Relaxed structures from a DFT study of an O vacancy near the interface of SiO2 on relaxed Si0.75Ge0.25(001)

They can include metastable forms and reference structures, such as a clean host or a free molecule. Learned potentials proposed many of the starting structures, and made any amorphous part.

A periodic cell (Ge24H4O71Si112, charge +1, net moment 1 μB), relaxed in r2SCAN:
211
Lattice="10.9898 0 0 0 10.9898 0 0.0872 0.6446 30.3031" pbc="T T T"
H 2.723 8.374 0.037
O 10.623 5.286 0.113
O 10.895 0.385 0.3
O 3.505 10.98 0.348
O 5.267 9.14 0.448
Ge 6.6 1.215 0.525
Ge 1.716 7.34 0.521
Si 4.68 4.714 0.66
Si 6.561 6.277 0.693
Si 9.84 10.203 0.75
Si 0.935 1.56 0.788
Si 9.487 4.384 0.834
Si 5.762 8.239 1.727
Si 2.73 0.42 1.763
Si 5.581 2.919 1.916
Si 2.864 5.708 1.862
Si 0.094 8.509 1.905
Si 8.19 0.217 2.041
Si 10.804 2.99 2.165
Si 8.197 5.668 2.237
Si 4.139 1.62 3.244
Si 1.437 4.345 3.244
Si 4.198 7.102 3.222
Si 1.526 9.842 3.207
Si 9.68 7.152 3.301
Si 6.941 9.672 3.27
Si 6.918 4.167 3.447
Si 9.52 1.563 3.461
Ge 5.497 0.125 4.602
Si 2.85 8.468 4.632
Ge 0.065 0.151 4.664
Si 2.793 2.975 4.652
Ge 0.049 5.705 4.667
Ge 5.495 5.66 4.684
Si 8.333 8.454 4.726
Si 8.265 2.918 4.879
Ge 6.87 1.49 6.131
Ge 1.441 1.585 6.067
Si 4.13 4.294 6.096
Si 9.682 4.319 6.118
Ge 6.947 7.044 6.08
Ge 1.462 7.1 6.061
Si 4.159 9.788 6.071
Si 9.685 9.789 6.11
Si 2.815 0.172 7.463
Si 0.055 2.945 7.479
Si 5.499 2.925 7.486
Si 2.798 5.677 7.476
Si 8.312 5.668 7.496
Si 0.056 8.435 7.493
Si 5.54 8.439 7.454
Si 8.314 11.138 7.497
Si 4.149 1.556 8.842
Si 9.67 1.564 8.823
Si 1.442 4.287 8.828
Si 6.937 4.267 8.819
Si 4.17 7.065 8.807
Si 9.66 7.059 8.84
Si 1.459 9.786 8.834
Si 6.933 9.772 8.825
Si 2.813 2.94 10.215
Si 8.326 2.928 10.207
Ge 0.031 5.635 10.22
Ge 5.532 5.656 10.198
Si 2.831 8.422 10.217
Si 8.289 8.43 10.206
Ge 0.06 11.162 10.227
Ge 5.549 11.157 10.225
Ge 6.966 1.579 11.638
Si 4.159 4.287 11.604
Si 9.658 4.256 11.634
Ge 1.457 7.017 11.612
Ge 6.927 7.054 11.621
Si 4.186 9.765 11.616
Si 9.648 9.768 11.581
Ge 1.467 1.582 11.654
Si 10.992 8.379 12.929
Si 5.564 2.999 12.989
Si 2.805 5.601 13.031
Si 8.304 5.646 12.984
Si 5.516 8.403 13.03
Si 2.865 11.145 12.999
Si 8.35 11.143 13
Si 0.063 2.955 13.055
Si 1.394 9.735 14.211
Si 4.267 1.579 14.319
Si 9.692 6.967 14.335
Si 7.003 9.722 14.319
Si 9.682 1.568 14.372
Si 6.891 4.399 14.392
Si 4.092 7.032 14.379
Si 1.46 4.265 14.481
Si 8.313 3.017 15.653
Si 2.639 8.371 15.675
Si 8.38 8.365 15.692
Ge 0.089 11.1 15.692
Ge 5.692 11.152 15.67
Si 2.849 2.81 15.777
Ge 0.094 5.72 15.893
Ge 5.495 5.799 15.852
Ge 3.772 10.128 16.737
Si 2.03 0.802 16.871
Si 10.154 9.3 16.945
Si 7.122 1.569 16.993
Si 4.207 4.223 17.127
Ge 9.759 4.129 17.227
Si 6.927 7.258 17.19
Si 0.905 7.648 17.176
H 10.758 3.054 17.673
O 8.372 0.93 17.87
O 3.237 5.053 18.211
O 7.582 6.154 18.179
O 6.353 8.431 18.199
H 3.976 9.75 18.191
Si 5.481 2.587 18.284
O 1.856 0.657 18.534
O 9.719 9.747 18.473
O 4.364 1.441 18.662
O 1.116 7.511 18.839
Si 8.757 5.403 18.994
Si 8.841 10.964 19.084
Si 2.943 1.46 19.435
O 2.31 2.923 19.444
O 0.844 5.023 19.425
Si 2.36 4.499 19.462
O 9.771 6.527 19.598
O 6.114 3.04 19.703
Si 6.481 9.097 19.676
O 7.471 10.369 19.714
Si 0.378 6.508 19.926
O 9.746 0.801 20.155
O 5.016 9.585 20.198
O 8.08 4.66 20.267
Si 6.619 4.157 20.736
O 5.533 5.356 20.731
O 7.032 8.015 20.764
O 3.211 1.004 20.946
O 2.95 4.945 20.89
O 3.834 7.366 20.918
Si 4.163 5.861 21.402
Si 4.226 8.852 21.418
Si 10.283 11.44 21.65
O 2.887 9.617 21.875
O 9.793 9.932 21.884
O 0.892 11.449 21.9
Si 2.467 11.171 22.114
O 6.724 3.457 22.169
Si 0.462 6.53 22.395
Si 6.767 7.998 22.368
O 5.314 8.695 22.631
O 9.6 1.446 22.71
O 10.274 7.577 22.722
O 6.801 6.472 22.875
O 10.839 5.146 23.031
O 4.164 5.761 23.012
Si 9.496 8.915 23.085
O 7.896 8.784 23.194
O 1.809 6.842 23.284
O 2.998 0.595 23.579
Si 6.366 3.068 23.686
O 4.956 2.309 23.8
Si 3.085 6.264 24.119
Si 9.072 1.901 24.164
O 7.47 2.019 24.194
Si 10.002 4.894 24.402
Si 7.045 5.907 24.377
O 9.71 3.324 24.51
O 6.376 4.443 24.547
O 8.643 5.765 24.522
O 10.022 9.396 24.51
Si 3.911 1.41 24.637
O 2.729 5.002 25.053
O 3.776 7.39 25.064
O 9.452 0.848 25.316
O 2.948 2.423 25.442
O 6.389 6.968 25.421
O 10.857 5.291 25.716
Si 10.121 10.438 25.708
O 4.653 11.46 25.739
O 0.71 10.646 25.98
Si 3.109 3.869 26.129
Si 5.017 7.522 26.115
O 5.126 9.054 26.627
O 4.571 4.062 26.8
O 9.418 9.839 27.049
Si 4.478 10.484 27.03
Si 10.563 5.205 27.295
O 2.132 3.933 27.392
O 4.773 6.602 27.429
O 2.903 10.338 27.352
Si 1.411 10.902 27.408
O 1.267 1.471 27.749
O 9.063 5.724 27.651
O 10.677 3.684 27.892
Si 5.103 5.093 27.925
O 6.684 4.77 28.048
O 0.655 6.201 27.999
Si 1.126 2.995 28.21
O 5.109 11.067 28.43
Si 10.033 9.562 28.515
O 0.599 10.047 28.521
Si 7.93 5.484 28.773
O 10.065 8.021 28.966
O 4.434 4.925 29.399
Si 0.293 7.011 29.354
O 7.358 6.85 29.482
H 7.416 2.411 29.614
O 9.209 10.362 29.657
O 1.494 3.056 29.782
O 8.548 4.526 29.952
Si 5.07 11.226 30.06

A periodic cell (Ge24H4O71Si112), relaxed in r2SCAN:
211
Lattice="10.9898 0 0 0 10.9898 0 0.0872 0.6446 30.3031" pbc="T T T"
O 10.546 5.363 0.121
H 2.697 8.391 0.052
O 3.499 0.008 0.335
O 10.874 0.385 0.303
Ge 6.596 1.226 0.547
Ge 1.693 7.356 0.542
O 5.249 9.152 0.468
Si 4.669 4.721 0.669
Si 6.541 6.289 0.707
Si 0.922 1.559 0.78
Si 9.826 10.208 0.788
Si 9.457 4.408 0.854
Si 5.75 8.241 1.741
Si 2.716 0.43 1.755
Si 5.567 2.927 1.926
Si 2.852 5.717 1.865
Si 0.077 8.516 1.929
Si 8.18 0.223 2.064
Si 10.8 3.001 2.142
Si 8.165 5.672 2.256
Si 4.124 1.618 3.25
Si 1.425 4.348 3.248
Si 4.19 7.103 3.236
Si 1.522 9.85 3.219
Si 9.662 7.152 3.319
Si 6.926 9.675 3.287
Si 9.521 1.579 3.467
Si 6.898 4.166 3.47
Ge 5.48 0.124 4.604
Si 2.779 2.974 4.649
Si 2.838 8.469 4.634
Ge 0.054 0.159 4.661
Ge 0.036 5.702 4.667
Ge 5.481 5.652 4.693
Si 8.322 8.455 4.732
Si 8.261 2.917 4.88
Ge 6.861 1.488 6.134
Ge 1.43 1.586 6.074
Si 4.112 4.291 6.105
Si 9.672 4.319 6.128
Ge 6.933 7.044 6.088
Ge 1.449 7.098 6.066
Si 4.147 9.786 6.081
Si 9.675 9.792 6.116
Si 5.528 8.437 7.45
Si 2.803 0.17 7.458
Si 0.044 2.943 7.476
Si 5.49 2.919 7.477
Si 2.781 5.673 7.471
Si 8.301 5.665 7.492
Si 0.044 8.433 7.485
Si 8.303 11.137 7.491
Si 4.139 1.553 8.841
Si 9.66 1.559 8.824
Si 1.428 4.283 8.831
Si 6.926 4.261 8.818
Si 4.159 7.06 8.807
Si 9.649 7.057 8.841
Si 1.446 9.781 8.834
Si 6.923 9.767 8.825
Si 2.803 2.935 10.205
Si 8.315 2.922 10.196
Ge 5.521 5.647 10.184
Ge 11.006 5.629 10.21
Si 2.821 8.416 10.205
Si 8.279 8.425 10.197
Ge 0.049 11.154 10.217
Ge 5.538 11.15 10.213
Ge 1.459 1.575 11.646
Ge 6.957 1.571 11.631
Si 9.646 4.247 11.628
Si 4.152 4.278 11.598
Ge 1.447 7.009 11.604
Ge 6.918 7.042 11.612
Si 4.178 9.757 11.609
Si 9.639 9.759 11.576
Si 10.983 8.369 12.915
Si 0.053 2.944 13.04
Si 5.556 2.988 12.978
Si 2.796 5.591 13.016
Si 8.292 5.632 12.972
Si 5.508 8.391 13.013
Si 2.858 11.137 12.985
Si 8.34 11.134 12.987
Si 1.387 9.726 14.196
Si 4.262 1.568 14.31
Si 9.682 6.953 14.322
Si 6.993 9.709 14.305
Si 9.672 1.557 14.36
Si 6.883 4.383 14.387
Si 4.087 7.019 14.366
Si 1.453 4.252 14.465
Si 8.303 2.996 15.648
Si 2.636 8.361 15.654
Si 8.371 8.352 15.676
Ge 0.082 11.09 15.676
Ge 5.687 11.136 15.659
Si 2.84 2.798 15.765
Ge 5.485 5.785 15.843
Ge 0.088 5.704 15.873
Ge 3.767 10.115 16.728
Si 2.022 0.788 16.855
Si 10.152 9.283 16.919
Si 7.117 1.542 16.991
Si 4.202 4.202 17.117
Si 0.902 7.632 17.145
Ge 9.758 4.112 17.21
Si 6.925 7.24 17.176
H 10.758 3.04 17.664
O 8.361 0.909 17.89
O 3.241 5.018 18.224
O 7.583 6.131 18.161
O 6.365 8.404 18.209
H 3.972 9.738 18.184
Si 5.475 2.565 18.271
O 1.843 0.64 18.52
O 9.726 9.718 18.457
O 4.353 1.433 18.68
O 1.117 7.499 18.812
Si 8.76 5.386 18.976
Si 8.855 10.93 19.081
Si 2.922 1.437 19.431
O 0.841 5.01 19.42
O 2.28 2.897 19.465
Si 2.352 4.473 19.465
O 9.77 6.516 19.58
O 6.126 3.024 19.682
Si 6.506 9.058 19.687
O 7.503 10.323 19.736
Si 0.378 6.502 19.899
O 9.783 0.742 20.152
O 5.045 9.555 20.216
O 8.077 4.66 20.259
Si 6.619 4.142 20.718
O 5.516 5.326 20.719
O 7.055 7.968 20.773
O 3.168 0.967 20.944
O 2.936 4.918 20.899
O 3.835 7.338 20.902
Si 4.152 5.834 21.399
Si 4.249 8.811 21.422
Si 10.279 0.537 21.683
O 2.922 9.578 21.901
O 0.875 11.297 21.922
O 6.722 3.436 22.146
Si 2.466 11.12 22.125
O 9.519 10.219 22.197
Si 0.462 6.618 22.352
Si 6.772 7.908 22.372
O 10.394 7.821 22.544
O 9.795 1.778 22.591
O 5.329 8.625 22.635
O 6.771 6.375 22.861
O 10.75 5.303 23.04
O 4.149 5.757 23.013
Si 9.459 8.955 23.168
O 1.808 6.867 23.261
O 7.893 8.622 23.259
O 3.003 0.586 23.577
Si 6.424 3.016 23.665
O 5.037 2.221 23.795
O 7.585 1.995 24.108
Si 9.195 1.991 24.081
Si 3.066 6.277 24.11
Si 9.988 4.992 24.44
Si 7.017 5.871 24.387
Si 3.936 1.392 24.63
O 9.727 3.416 24.578
O 6.425 4.374 24.555
O 8.615 5.833 24.571
O 9.969 9.235 24.655
O 2.707 5.016 25.043
O 9.634 0.828 25.097
O 3.739 7.406 25.065
O 2.991 2.45 25.393
O 6.322 6.924 25.407
O 10.862 5.396 25.735
Si 10.161 10.429 25.697
O 4.642 11.449 25.758
O 0.757 10.558 25.975
Si 3.116 3.884 26.112
Si 4.979 7.519 26.119
O 5.12 9.05 26.625
O 4.574 4.092 26.785
O 9.408 10.026 27.081
Si 4.485 10.48 27.057
Si 10.564 5.237 27.312
O 2.136 3.924 27.369
O 4.734 6.615 27.442
O 2.915 10.341 27.399
Si 1.42 10.896 27.409
O 1.243 1.481 27.655
O 9.061 5.739 27.668
O 10.674 3.694 27.849
Si 5.092 5.109 27.934
O 6.677 4.805 28.04
O 0.666 6.194 28.044
Si 1.115 2.991 28.175
O 5.134 11.063 28.442
Si 10.025 9.629 28.525
O 0.596 10.1 28.549
Si 7.923 5.501 28.788
O 10.07 8.063 28.872
O 4.428 4.919 29.403
Si 0.268 7.053 29.362
O 7.355 6.867 29.496
H 7.412 2.408 29.629
O 1.477 3.021 29.743
O 9.189 10.359 29.697
O 8.534 4.53 29.957
Si 5.072 11.238 30.078

A periodic cell (Ge24H4O71Si112, charge +2), relaxed in HSE06:
211
Lattice="10.9898 0 0 0 10.9898 0 0.0872 0.6446 30.3031" pbc="T T T"
H 2.71 8.355 0.064
O 10.594 5.269 0.181
O 10.907 0.356 0.314
O 5.291 9.113 0.439
O 3.499 10.924 0.427
Ge 6.577 1.217 0.553
Ge 1.714 7.334 0.6
Si 9.837 10.186 0.75
Si 4.671 4.723 0.767
Si 6.55 6.267 0.789
Si 0.951 1.506 0.854
Si 9.488 4.371 0.959
Si 2.723 0.387 1.833
Si 5.751 8.242 1.756
Si 2.854 5.711 1.934
Si 0.071 8.51 1.938
Si 8.186 0.206 2.032
Si 5.57 2.908 1.963
Si 10.83 2.962 2.202
Si 8.189 5.668 2.314
Si 4.124 1.618 3.288
Si 1.429 4.339 3.293
Si 4.189 7.123 3.257
Si 9.666 7.167 3.348
Si 6.929 9.682 3.282
Si 1.508 9.831 3.251
Si 9.508 1.55 3.474
Si 6.901 4.156 3.492
Ge 5.488 0.127 4.61
Ge 0.045 0.154 4.672
Si 2.786 2.982 4.678
Ge 0.034 5.708 4.684
Ge 5.483 5.663 4.691
Si 2.835 8.473 4.651
Si 8.318 8.474 4.738
Si 8.262 2.907 4.884
Ge 6.852 1.499 6.136
Ge 1.414 1.599 6.075
Si 4.111 4.317 6.107
Si 9.656 4.326 6.124
Ge 1.444 7.114 6.069
Ge 6.923 7.062 6.082
Si 4.137 9.804 6.08
Si 9.664 9.81 6.12
Si 2.791 0.191 7.447
Si 5.516 8.457 7.438
Si 8.298 0.171 7.484
Si 5.486 2.946 7.461
Si 0.03 2.964 7.467
Si 2.779 5.702 7.461
Si 8.286 5.681 7.475
Si 0.037 8.457 7.471
Si 4.122 1.59 8.807
Si 9.643 1.589 8.812
Si 1.41 4.327 8.795
Si 6.909 4.289 8.802
Si 4.142 7.094 8.796
Si 9.634 7.085 8.799
Si 1.428 9.812 8.816
Si 6.91 9.796 8.794
Si 2.785 2.988 10.143
Si 8.272 8.453 10.143
Si 8.302 2.961 10.172
Ge 5.499 5.676 10.162
Ge 10.99 5.678 10.168
Si 2.801 8.459 10.18
Ge 0.029 11.185 10.199
Ge 5.528 11.194 10.162
Si 9.6 9.785 11.539
Ge 6.93 1.614 11.591
Ge 1.442 1.651 11.578
Si 4.104 4.315 11.561
Si 9.635 4.305 11.579
Ge 1.408 7.065 11.572
Ge 6.916 7.084 11.553
Si 4.161 9.819 11.551
Si 5.515 3.032 12.922
Si 8.276 5.674 12.922
Si 5.507 8.449 12.917
Si 10.957 8.432 12.897
Si 2.86 11.243 12.894
Si 8.301 11.162 12.934
Si 11.025 3.011 12.977
Si 2.741 5.638 12.968
Si 1.366 9.888 14.075
Si 9.65 1.608 14.247
Si 4.097 7.069 14.224
Si 4.237 1.632 14.281
Si 6.824 4.446 14.303
Si 9.6 7.037 14.295
Si 6.933 9.761 14.257
Si 1.43 4.282 14.441
Si 2.708 8.524 15.398
Si 8.185 2.955 15.485
Si 8.299 8.428 15.645
Ge 5.62 11.164 15.635
Ge 0.103 11.251 15.603
Si 2.852 2.888 15.745
Ge 5.447 5.868 15.749
Ge 10.957 5.695 15.822
Si 0.938 7.907 16.739
Si 10.106 9.445 16.751
Ge 3.675 10.202 16.751
Si 2.003 0.954 16.884
Si 7.097 1.536 16.949
Ge 9.538 3.965 17.138
Si 4.248 4.282 17.08
Si 6.843 7.298 17.127
H 10.61 2.968 17.593
O 8.332 0.93 17.876
O 7.411 6.087 18.053
Si 5.515 2.632 18.218
O 3.375 5.118 18.238
O 6.323 8.418 18.223
H 3.872 9.711 18.181
O 9.794 9.788 18.334
Si 0.194 6.176 18.353
O 1.158 7.472 18.359
O 1.829 0.996 18.549
O 4.39 1.512 18.644
Si 8.574 5.342 18.862
O 0.875 4.887 19.009
Si 8.892 10.935 19.025
O 9.784 6.429 19.116
Si 2.41 4.634 19.435
Si 3.015 1.592 19.484
O 6.222 3.092 19.605
Si 6.525 9.07 19.691
O 7.603 10.26 19.718
O 2.62 3.109 19.782
O 9.808 0.726 20.122
O 7.963 4.866 20.285
O 5.122 9.675 20.252
Si 6.55 4.183 20.724
O 5.299 5.206 20.778
O 2.629 5.404 20.837
O 7.029 7.956 20.782
O 3.282 0.96 20.93
O 4.008 7.483 20.989
Si 4.034 5.95 21.419
Si 4.354 8.964 21.492
Si 10.352 11.445 21.62
O 0.954 0.499 21.864
O 2.983 9.651 21.965
O 9.932 9.935 21.984
O 6.729 3.447 22.131
Si 2.519 11.202 22.128
Si 6.816 7.967 22.39
O 10.414 7.483 22.531
O 9.632 1.494 22.618
O 5.452 8.799 22.698
O 6.764 6.452 22.94
O 4.007 5.771 23.022
Si 9.621 8.834 23.071
Si 0.416 6.481 23.189
O 8.046 8.648 23.166
O 10.887 5.016 23.354
O 2.972 0.64 23.608
Si 6.358 3.031 23.638
O 4.993 2.211 23.747
O 1.807 6.932 23.708
Si 9.074 1.734 24.113
O 7.508 2.036 24.145
Si 3.2 6.244 24.325
Si 7.016 5.824 24.418
O 6.264 4.398 24.514
O 8.601 5.498 24.532
O 10.204 9.038 24.547
Si 3.956 1.377 24.659
O 9.812 3.043 24.706
Si 9.936 4.62 24.667
O 9.329 11.445 25.035
O 2.788 4.989 25.198
O 3.954 7.365 25.168
O 3.06 2.424 25.485
O 6.508 6.903 25.511
Si 10.147 10.217 25.666
O 4.699 11.408 25.734
O 10.783 5.171 25.897
O 0.685 10.632 25.936
Si 5.174 7.511 26.249
Si 3.164 3.822 26.256
O 5.245 9.054 26.699
O 4.599 4.06 26.93
O 9.442 9.7 27.022
Si 4.505 10.463 27.056
O 2.912 10.263 27.242
O 2.119 3.857 27.446
Si 1.426 10.839 27.366
Si 10.559 5.11 27.506
O 4.893 6.594 27.536
O 1.304 1.401 27.728
O 9.061 5.631 27.797
O 10.694 3.579 28.038
Si 5.14 5.077 28.066
O 0.671 6.127 28.11
O 6.7 4.695 28.183
Si 1.16 2.892 28.291
Si 10.057 9.501 28.517
O 0.625 9.97 28.458
O 5.041 11.079 28.463
Si 7.926 5.422 28.929
O 10.084 7.975 28.987
Si 0.303 6.983 29.45
O 4.415 4.949 29.496
H 7.36 2.395 29.613
O 7.35 6.805 29.574
O 9.253 10.351 29.621
O 1.583 2.941 29.831
O 8.541 4.471 30.096
Si 5.053 11.213 30.111

A periodic cell (Ge24H4O71Si112, charge +1, net moment 1 μB), relaxed in HSE06:
211
Lattice="10.9898 0 0 0 10.9898 0 0.0872 0.6446 30.3031" pbc="T T T"
H 2.725 8.362 0.079
O 10.616 5.281 0.206
O 10.914 0.357 0.342
O 5.298 9.123 0.449
O 3.514 10.935 0.429
Ge 6.591 1.216 0.551
Ge 1.722 7.336 0.59
Si 0.961 1.516 0.847
Si 4.68 4.723 0.758
Si 6.556 6.272 0.782
Si 9.848 10.188 0.781
Si 9.49 4.38 0.945
Si 2.735 0.398 1.829
Si 5.76 8.244 1.755
Si 2.864 5.714 1.927
Si 0.091 8.507 1.946
Si 8.193 0.213 2.049
Si 5.585 2.911 1.96
Si 10.832 2.969 2.194
Si 8.196 5.674 2.31
Si 4.139 1.622 3.287
Si 1.437 4.341 3.286
Si 4.199 7.122 3.256
Si 9.679 7.166 3.349
Si 6.938 9.683 3.288
Si 1.524 9.835 3.251
Si 9.52 1.558 3.479
Si 6.914 4.159 3.49
Ge 5.499 0.128 4.613
Ge 0.059 0.156 4.67
Si 2.796 2.984 4.674
Ge 0.046 5.707 4.684
Ge 5.494 5.663 4.689
Si 2.849 8.475 4.652
Si 8.33 8.473 4.74
Si 8.274 2.913 4.887
Ge 6.867 1.5 6.138
Ge 1.429 1.597 6.074
Si 4.123 4.315 6.106
Si 9.672 4.327 6.127
Ge 1.457 7.114 6.069
Ge 6.937 7.058 6.082
Si 4.152 9.802 6.083
Si 9.678 9.81 6.12
Si 2.805 0.188 7.448
Si 5.531 8.454 7.439
Si 8.313 0.17 7.485
Si 5.498 2.945 7.462
Si 0.045 2.961 7.468
Si 2.794 5.701 7.461
Si 8.301 5.68 7.477
Si 0.051 8.456 7.472
Si 4.137 1.585 8.807
Si 9.66 1.587 8.814
Si 1.428 4.322 8.796
Si 6.924 4.286 8.804
Si 4.159 7.09 8.797
Si 9.649 7.083 8.8
Si 1.444 9.809 8.818
Si 6.926 9.791 8.795
Si 2.802 2.982 10.146
Si 8.287 8.451 10.146
Si 8.316 2.955 10.175
Ge 5.519 5.675 10.166
Ge 11.004 5.671 10.165
Si 2.816 8.451 10.181
Ge 0.048 11.185 10.201
Ge 5.544 11.188 10.163
Si 4.176 9.812 11.55
Si 9.621 9.782 11.538
Ge 6.948 1.604 11.593
Ge 1.459 1.651 11.587
Si 4.129 4.304 11.56
Si 9.649 4.301 11.581
Ge 1.426 7.051 11.569
Ge 6.936 7.081 11.562
Si 5.539 3.023 12.928
Si 8.298 5.669 12.932
Si 5.521 8.446 12.922
Si 10.973 8.419 12.887
Si 2.879 11.237 12.895
Si 8.324 11.156 12.937
Si 0.048 3.013 12.985
Si 2.759 5.618 12.963
Si 1.38 9.872 14.059
Si 4.112 7.049 14.214
Si 4.257 1.622 14.284
Si 9.662 1.61 14.257
Si 6.855 4.429 14.314
Si 9.634 7.027 14.303
Si 6.958 9.756 14.259
Si 1.448 4.277 14.452
Si 2.722 8.505 15.379
Si 8.226 2.964 15.526
Si 8.308 8.404 15.643
Ge 0.11 11.227 15.587
Ge 5.668 11.177 15.636
Si 2.85 2.851 15.749
Ge 5.452 5.839 15.74
Ge 11 5.709 15.848
Si 0.942 7.929 16.733
Ge 3.732 10.167 16.706
Si 10.093 9.447 16.754
Si 2.029 0.872 16.858
Si 7.119 1.554 16.991
Si 4.238 4.257 17.065
Si 6.851 7.256 17.118
Ge 9.616 3.992 17.153
H 10.694 2.999 17.601
O 8.354 0.955 17.914
O 7.421 6.033 18.026
H 3.919 9.676 18.134
Si 5.503 2.638 18.241
O 3.355 5.107 18.201
O 6.325 8.373 18.2
O 9.783 9.796 18.331
O 1.169 7.591 18.376
O 1.873 0.772 18.519
Si 0.22 6.297 18.454
O 4.391 1.5 18.644
Si 8.608 5.349 18.86
O 0.893 5.03 19.12
O 9.755 6.511 19.093
Si 8.879 10.925 19.06
Si 2.981 1.53 19.437
Si 2.42 4.583 19.412
O 2.399 3.011 19.482
O 6.146 3.168 19.625
Si 6.5 9.033 19.675
O 7.554 10.246 19.676
O 9.767 0.688 20.185
O 5.07 9.605 20.194
O 8.023 4.825 20.268
Si 6.583 4.223 20.75
O 5.437 5.349 20.84
O 7.014 7.941 20.765
O 3.26 1.049 20.935
O 2.832 5.104 20.859
O 3.848 7.439 20.935
Si 4.277 8.906 21.435
Si 4.07 5.935 21.452
Si 10.339 11.408 21.686
O 0.949 0.547 21.859
O 2.949 9.684 21.883
O 10.005 9.885 22.031
O 6.739 3.438 22.129
Si 2.508 11.229 22.113
Si 6.8 7.984 22.383
O 5.369 8.726 22.636
O 9.617 1.441 22.694
Si 0.474 6.364 22.7
O 10.226 7.405 22.653
O 6.829 6.482 22.953
O 4.013 5.849 23.05
O 7.963 8.794 23.122
Si 9.575 8.791 23.114
O 10.826 4.984 23.276
O 2.988 0.627 23.596
Si 6.357 3.044 23.647
O 1.675 6.87 23.697
O 4.981 2.234 23.75
Si 9.063 1.78 24.175
O 7.482 2.03 24.159
Si 3.063 6.285 24.295
Si 7.021 5.848 24.437
O 6.264 4.418 24.499
Si 9.964 4.703 24.612
O 8.588 5.55 24.634
O 10.062 9.098 24.605
Si 3.952 1.382 24.654
O 9.758 3.117 24.718
O 9.314 0.561 25.179
O 2.81 4.977 25.177
O 3.827 7.392 25.186
O 3.045 2.406 25.494
O 6.417 6.915 25.497
Si 10.088 10.255 25.711
O 4.691 11.406 25.731
O 10.813 5.172 25.886
O 0.65 10.609 25.967
Si 3.156 3.825 26.233
Si 5.073 7.504 26.223
O 5.182 9.041 26.71
O 4.591 4.029 26.94
O 9.403 9.737 27.085
Si 4.482 10.466 27.051
O 2.891 10.307 27.276
O 2.117 3.86 27.437
Si 1.393 10.851 27.38
Si 10.563 5.131 27.468
O 4.83 6.583 27.526
O 1.249 1.413 27.738
O 9.071 5.668 27.796
Si 5.122 5.076 28.046
O 10.686 3.617 28.063
O 0.668 6.143 28.113
O 6.693 4.728 28.173
Si 1.144 2.913 28.28
O 0.611 9.986 28.5
O 5.047 11.077 28.46
Si 10.044 9.514 28.551
Si 7.928 5.449 28.906
O 10.078 7.988 29.03
Si 0.301 6.987 29.446
O 4.425 4.941 29.498
H 7.393 2.405 29.627
O 7.353 6.827 29.574
O 9.241 10.348 29.674
O 1.584 2.946 29.825
O 8.537 4.499 30.085
Si 5.062 11.216 30.098
